Hf2Pd3Zr [Cmmm] was studied in DFT (r2SCAN), where its mean Bader basin volume V_Bader of Hf equals 14.1 Å3, its mean Bader basin volume V_Bader of Zr equals 15.4 Å3 and its mean Bader basin volume V_Bader of Pd equals 22.2 Å3.
LaY2PuS4 [P2/m] was studied in DFT (r2SCAN), where its mean Bader basin volume V_Bader of La equals 22.1 Å3, its mean Bader basin volume V_Bader of Y equals 15.2 Å3, its mean Bader basin volume V_Bader of Pu equals 22.1 Å3 and its mean Bader basin volume V_Bader of S equals 26.5 Å3.
LiBaInBr4 [P21/m] was studied in r²SCAN+rVV10, where its mean Bader basin volume V_Bader of Li equals 3.6 Å3, its mean Bader basin volume V_Bader of Ba equals 28.1 Å3, its mean Bader basin volume V_Bader of In equals 30.6 Å3 and its mean Bader basin volume V_Bader of Br equals 39.0 Å3.
CaCl6PbZn [P-31c] was studied in r²SCAN+rVV10, where its mean Bader basin volume V_Bader of Ca equals 13.0 Å3, its mean Bader basin volume V_Bader of Pb equals 24.4 Å3, its mean Bader basin volume V_Bader of Zn equals 10.3 Å3 and its mean Bader basin volume V_Bader of Cl equals 31.2 Å3.